crystal & space group & case & method & remark & V/N [Å³ per atom] \\
\hline
ordered Sn0.4Ge0.6 & No. 8 & +2.25% biaxial strain in the (001) plane & GFN1-xTB (tight binding) & - & 27.9 \\
Ba2O9SrTi3 & No. 8 & - & rigid-ion Morse (force field) & doubtful & 12.6 \\